fluorinated α-Al₂O₃(0001) with 15.3 bridging F per nm², recoil ejection of Al from the surface, kick along the outward normal to the Al atom, which has 6 Al-O bonds to the surface and lies 2.89 Å below the highest atom, 1.37 nm² cell at 0 K, one trajectory after a recoil of 16.96 eV, the departing fragment being the kicked atoms with any ligands that hung on them, less any that have broken away by r2SCAN molecular dynamics -> m_sph of the departing fragment at t = 4.99 fs 0.00 Bohr magnetons, m_sph of the departing fragment at t = 10.42 fs 0.00 Bohr magnetons, m_sph of the departing fragment at t = 15.25 fs 0.00 Bohr magnetons, m_sph of the departing fragment at t = 21.46 fs 0.00 Bohr magnetons, m_sph of the departing fragment at t = 28.59 fs 0.00 Bohr magnetons, m_sph of the departing fragment at t = 36.37 fs 0.00 Bohr magnetons
amorphous HfO₂ initially with 6.7 OH per nm², after 0.8 per nm² of the OH were replaced with Br, recoil ejection of HfBr from the surface, outward normal recoil of the entire HfBr group, E = 15.79 eV (6 Hf-O bonds to the substrate, Hf depth 2.37 Å from the topmost atom), 1.19 nm² lateral cell, 0 K, 1 trajectory, ejected fragment = kicked atoms + ligands carried along − any that split off by r2SCAN molecular dynamics (remark: may be off, as the trajectory didn't conserve energy well; a learned potential made the glass) -> m_sph of the departing fragment at t = 16.3 fs 0.00 Bohr magnetons, m_sph of the departing fragment at t = 32.8 fs 0.00 Bohr magnetons, m_sph of the departing fragment at t = 50.8 fs 0.00 Bohr magnetons, m_sph of the departing fragment at t = 70.3 fs 0.00 Bohr magnetons, m_sph of the departing fragment at t = 91.3 fs 0.00 Bohr magnetons, m_sph of the departing fragment at t = 118.3 fs 0.00 Bohr magnetons
rearranged amorphous SiO₂ with OH, then modified by adding 1.4 HCl per nm², recoil ejection of SiCl(OH) from the surface, outward normal recoil of the entire SiCl(OH) group, E = 17.84 eV (2 Si-O bonds to the substrate, Si depth 2.65 Å from the topmost atom), 1.45 nm² lateral cell, 0 K, 1 trajectory, ejected fragment = kicked atoms + ligands carried along − any that split off by r2SCAN molecular dynamics (remark: may be off, as the trajectory didn't conserve energy well; a learned potential made the glass) -> m_sph of the departing fragment at t = 170.2 fs 0.00 Bohr magnetons
aluminum (111) (clean starting surface, added chlorine coverage 4.8 nm⁻²), recoil ejection of AlCl from the surface, kick along the outward normal to the group fragment of 1 Al and 1 Cl as a whole, which has 3 Al-Cl bonds to the surface and whose Al lies 2.08 Å below the highest atom, 0.83 nm² cell at 0 K, one trajectory after a recoil of 6.75 eV, the departing fragment being the kicked atoms with any ligands that hung on them, less any that have broken away by r2SCAN molecular dynamics -> m_sph of the departing fragment at t = 12.98 fs 0.00 Bohr magnetons, m_sph of the departing fragment at t = 25.93 fs 0.00 Bohr magnetons, m_sph of the departing fragment at t = 45.68 fs 0.00 Bohr magnetons, m_sph of the departing fragment at t = 207.19 fs 0.00 Bohr magnetons, m_sph of the departing fragment at t = 225.35 fs 0.00 Bohr magnetons, m_sph of the departing fragment at t = 275.06 fs 0.00 Bohr magnetons
tungsten (110) (clean starting surface, added hydrogen coverage 3.5 nm⁻²), recoil ejection of WH from the surface, whole WH group kicked away from the surface along its normal, ligands shared with neighbours included, 10 W-W and 2 H-W surface bonds, W 1.06 Å below the topmost atom, 0.85 nm² slab cell at 0 K, single trajectory, 10.88 eV recoil, fragment = kicked atoms and clinging ligands, less whatever has broken away by r2SCAN molecular dynamics -> m_sph of the departing fragment at t = 174.62 fs 4.38 Bohr magnetons, m_sph of the departing fragment at t = 234.34 fs 4.50 Bohr magnetons, m_sph of the departing fragment at t = 305.45 fs 4.54 Bohr magnetons
initially bare monoclinic ZrO2(-111), then modified (O replaced by 2 Br: 6.8 per nm²), recoil ejection of ZrBr3 from the surface, kick along the outward normal to the group ZrBr3 as a whole, which has 3 Zr-Br bonds to the surface and whose Zr lies 2.12 Å below the highest atom, 1.33 nm² cell at 0 K, one trajectory after a recoil of 2.348 eV, the departing fragment being the kicked atoms with any ligands that hung on them, less any that have broken away by r2SCAN molecular dynamics (remark: may be off, as the trajectory didn't conserve energy well) -> m_sph of the departing fragment at t = 545.03 fs 0.00 Bohr magnetons, m_sph of the departing fragment at t = 701.02 fs 0.00 Bohr magnetons